Calculated properties

We ran harmonic transition-state theory on optB88-vdW//rev-vdW-DF2 on the reaction Rh(MeCp)(chd)* → Rh(cyclo[C(CH2)CHCHCHCH])(chd)* + H* on Rh(111) precovered with 7.6 CO per nm² (1.57 nm² cell, chd: 1,3-cyclohexadiene) (remark: the same calculation in rev-vdW-DF2 missed its lab check on clean surfaces' barriers; may be too fast, as any rise to the separated fragments isn't counted) and found that its log10 of the forward rate constant in s⁻¹ at 200 °C is 9.2, its log10 of the forward rate constant in s⁻¹ at 300 °C is 9.8 and its log10 of the forward rate constant in s⁻¹ at 400 °C is 10.3.
When the reaction Ru(cymene)(chd)* → Ru(cyclo[C(CH(CH3)2)CHCHC(CH2)CHCH])(chd)* + H* on Ru(0001) precovered with 5.0 O per nm² (1.59 nm² cell, chd: 1,3-cyclohexadiene, cymene: p-cymene) is calculated with harmonic transition-state theory on optB88-vdW//rev-vdW-DF2 (remark: the same calculation in rev-vdW-DF2 missed its lab check on clean surfaces' barriers; may be too fast, as any rise to the separated fragments isn't counted), the log10 of the forward rate constant in s⁻¹ at 200 °C is 7.0, the log10 of the forward rate constant in s⁻¹ at 300 °C is 8.0 and the log10 of the forward rate constant in s⁻¹ at 400 °C is 8.7.
We ran harmonic transition-state theory on r²SCAN+rVV10//rev-vdW-DF2 on the reaction Ir(EtCp)(chd)* → Ir(EtCp)* + chd* on Ir(211) precovered with 5.5 H per nm² (1.82 nm² cell, chd: 1,3-cyclohexadiene) (remark: the same calculation in rev-vdW-DF2 missed its lab check on clean surfaces' barriers; an adsorbate's ring lies on the surface, and has nearly left its metal; DFT didn't follow the whole path; the saddle is mainly another motion than the bond's breaking; may be too fast, as any rise to the separated fragments isn't counted) and found that its log10 of the forward rate constant in s⁻¹ at 200 °C is -2.1, its log10 of the forward rate constant in s⁻¹ at 300 °C is 0.7 and its log10 of the forward rate constant in s⁻¹ at 400 °C is 2.6.